{"compound": "Fm-3m CaO(100) on Pm-3m Ca3PN(100)", "method": "r2SCAN+rVV10", "interfacial work of separation [J m⁻²]": 0.841, "closest atomic contact across the interface [Å]": 2.32, "interface dipole potential [eV]": -0.644}